Calculations on Ti10B5CSi4 (Pm) with r²SCAN yield a density ρ of 4.106 g/cm^3, an average nearest-neighbor distance of 2.275 angstrom, a unit-cell parameter a of 5.461 angstrom, a unit cell dimension b of 3.133 angstrom, a c-axis lattice parameter of 15.64 angstrom and an angle between the a and c axes of the conventional cell of 96.77 deg.